We ran PBEsol on substitutional As on the Ru site (site 2 of 2) in nine-layer rhombohedral barium ruthenium trioxide (on 1 of 6 sublattice sites) and found that its substitution energy is -0.02 eV.
We ran PBEsol on Al<sub>9</sub>Ca<sub>2</sub>La (space group No. 166) and found that its density of states within about 0.4 eV of the Fermi level is 0.447 states/eV per atom.
When AlIr<sub>2</sub>Zn (space group No. 123) is calculated with HSE06, the density of states within about 0.4 eV of the Fermi level is 0.192 states/eV per atom.
We ran r2SCAN on substitutional Pt on the Rh site in NbRh<sub>3</sub> (space group No. 221) (3.7% Pt-doped) and found that its density of states within about 0.4 eV of the Fermi level is 0.566 states/eV per atom.
When Co<sub>4</sub>Pt<sub>3</sub> (space group No. 139) is calculated with MACE-MPA-0 (machine-learned potential), the volume is 13.2 Å³ per atom.
When a (11-20)-oriented surface of AuNi<sub>2</sub>PtSc<sub>4</sub> (space group No. 166) (4.6 Å thick film) is calculated with r2SCAN (remark: doubtful), the density of states within about 0.2 eV of the Fermi level is 0.920 states/eV per atom.
When a (001)-oriented surface of InKS (space group No. 63) (9.0 Å thick film) is calculated with LDA (remark: doubtful: it includes the strain energy of another functional's geometry), the surface energy is 0.32 J/m².
We ran evGW0@r²SCAN on substitutional Au on the Be site in wurtzite-derived beryllium silicon nitride (on 1 of 8 sublattice sites) and found that its calculated widest gap near the Fermi level is 3.594 eV and its calculated gap between filled and empty levels is 1.885 eV.
We ran r2SCAN on a (010)-oriented surface of BiBr<sub>5</sub>Sr<sub>4</sub> (space group No. 12) (9.2 Å thick film) and found that its electron affinity is 2.56 eV.
We ran HISS on a (110) film of GaMnNi<sub>3</sub> (around 8 Å in thickness, indices relative to the ordered structure's axes, outermost Ni exchanged for Pt) (remark: doubtful: the cells may differ in a second way, such as a distortion that only some of them made, so their differences needn't come from the stated change) and found that its magnetic moment is 1.24 μB per atom.
We ran PET-MAD-S 1.6 (machine-learned potential) on Li substituting for Pd (site 3 of 4) in Ti2Pd9Ge (space group P4/mmm) (1 in 36) and found that its substitution energy is 0.64 eV.
When Ni substituting for Zn in AuZnGe (space group F-43m) (1 in 8) is calculated with r2SCAN, the lattice constant a is 6.055 Å, the mean distance from the doped site to its 4 nearest neighbours is 2.502 Å and the change in volume per atom is -1.379 %.
We ran BEEF-vdW on substitutional Zn on the Co site in AgCl<sub>6</sub>CoRb<sub>2</sub> (space group No. 225) (on 1 of 4 sublattice sites) and found that its net spin moment of the cell is 5.003 μB and its largest spin moment on one atom is 1.716 μB.
When the (110) surface of MgSO4 (space group I41/amd) (11.6 Å film) is calculated with r2SCAN, the surface energy is 0.55 J/m².
We ran PBEsol on a (110)-oriented surface of Al<sub>5</sub>Ni<sub>3</sub>Pt<sub>2</sub> (space group No. 123) (6.3 Å thick film) and found that its density of states within about 0.2 eV of the Fermi level is 0.463 states/eV per atom.
When the (010) surface of Cd2Hg2ZnS5 (space group Cm) (8.1 Å film) is calculated with HSE06, the ionization energy is 6.41 eV.